Calculated properties

formula & system & method & remark & result \\
\hline
6L-WS$_{2}$, AbA CaC AbA CaC AbA BcB stacked & sites lettered from the bottom, anions in capitals & r2SCAN+rVV10 & - & interplanar spacing across the van der Waals gap between layers 1 and 2 from the bottom 3.133 Å; interplanar spacing across the van der Waals gap between layers 2 and 3 from the bottom 3.121 Å; interplanar spacing across the van der Waals gap between layers 3 and 4 from the bottom 3.119 Å; interplanar spacing across the van der Waals gap between layers 4 and 5 from the bottom 3.121 Å; interplanar spacing across the van der Waals gap between layers 5 and 6 from the bottom 3.132 Å \\
5-layer stack of H-MoTe2 in AbA BcB AbA BcB CaC stacking & sites lettered from the bottom, anions in capitals & optB86b-vdW & not checked against measurements; sensitive to the choice of valence shells & interplanar spacing across the van der Waals gap between layers 1 and 2 from the bottom 3.445 Å; interplanar spacing across the van der Waals gap between layers 2 and 3 from the bottom 3.449 Å; interplanar spacing across the van der Waals gap between layers 3 and 4 from the bottom 3.449 Å; interplanar spacing across the van der Waals gap between layers 4 and 5 from the bottom 3.445 Å \\